DFT results

r²SCAN+rVV10 run on amorphous In17Ge15Se68 (remark: a learned potential made the glass) finished: density ρ = 4.774 g/cm^3, E-modulus = 23.2 GPa, mean bond distance = 2.531 Å, formation energy E_f = -0.320 eV atom⁻¹
r²SCAN+rVV10 run on amorphous Zr54La27Ti19 oxide (remark: a learned potential made the glass) finished: density ρ = 5.417 g/cm^3, E-modulus = 110 GPa, mean number of nearest neighbours around a cation = 6.46, mean bond distance = 2.221 Å, formation energy E_f = -3.65 eV atom⁻¹
r²SCAN+rVV10 run on glassy silicon lanthanum tellurium oxide (Si0.36La0.14Te0.5O1.93) (remark: a learned potential made the glass) finished: density ρ = 4.622 g/cm^3, E-modulus = 51.8 GPa, mean number of nearest neighbours around a cation = 4.47, mean bond distance = 1.983 Å, formation energy E_f = -2.11 eV atom⁻¹
r²SCAN+rVV10 run on glassy titanium lanthanum tantalum oxide (Ti0.61La0.31Ta0.08O1.885) (remark: a learned potential made the glass) finished: density ρ = 5.233 g/cm^3, E-modulus = 99.8 GPa, mean number of nearest neighbours around a cation = 6.27, mean bond distance = 2.174 Å, formation energy E_f = -3.48 eV atom⁻¹
r2SCAN meta-GGA run on glassy Te-Ge-Se (27 at.% Ge and 22 at.% Se, balance Te) (remark: a learned potential made the glass) finished: DC dielectric constant = 18.2
r2SCAN meta-GGA run on amorphous Hf60Zr25Si15 oxide (remark: a learned potential made the glass) finished: DC dielectric constant = 17.5
r²SCAN+rVV10 run on glassy tantalum barium lanthanum germanium oxide (Ta0.52Ba0.19La0.17Ge0.12O1.985) (remark: a learned potential made the glass) finished: density ρ = 6.881 g/cm^3, E-modulus = 73.5 GPa, mean number of nearest neighbours around a cation = 6.33, mean bond distance = 2.277 Å, formation energy E_f = -3.12 eV atom⁻¹
r2SCAN meta-GGA run on glassy tantalum zirconium lutetium oxide (Ta0.66Zr0.2Lu0.14O2.26) (remark: a learned potential made the glass) finished: DC dielectric constant = 18.5